| Compound | Space group | System | Theory | Remark | Result | measured |
|---|---|---|---|---|---|---|
| magnesium indate | No. 91 | point defect Mn_Mg | r2SCAN, against HSE06's band edges | - | defect's deepest level, from the nearer band edge 0.96 eV | - |
| magnesium orthotellurate | No. 146 | - | r2SCAN+rVV10 | - | density 4.72 g/cm³; cohesive energy 4.89 eV/atom | Mg3TeO6 (rhombohedral Mg3TeO6 type, R-3): density = 4.47 g/cm³ (X-ray density) |
| defect chalcopyrite zinc gallium telluride | No. 82 | - | the study of doping limits (r2SCAN, against HSE06's band edges) | - | p-type doping limit above the valence-band top 0.38 eV; n-type doping limit below the conduction-band bottom 0.60 eV | - |
| TiMnPt2 | P4/mmm | - | r2SCAN meta-GGA | - | mean surface energy of the equilibrium shape 1.86 J/m²; flatness of the equilibrium shape 1.14; elongation of the equilibrium shape 1; formation energy of a 5 nm particle -0.649 eV per atom | - |
| Hf-Ni-Bi compound HfNiBi | No. 51 | - | r2SCAN meta-GGA | - | formation energy -0.39 eV per atom | - |
| CaLu7Bi8O32 (calcium lutetium bismuth oxide) | No. 1 | (1-31) face | r2SCAN meta-GGA | - | surface energy 0.86 J/m² | - |
| Tl2Mg(CO3)2(0001) slab | No. 166 | - | r2SCAN+rVV10 | the crystal distorts in a learned potential | semilocal ionisation energy 5.14 eV; semilocal electron affinity 1.48 eV | - |
| Bi2SeS2 | No. 166 | - | DD-r2SCANH with spin-orbit coupling | - | excess of the least direct gap over the band gap by DD-r2SCANH 0.00 eV | - |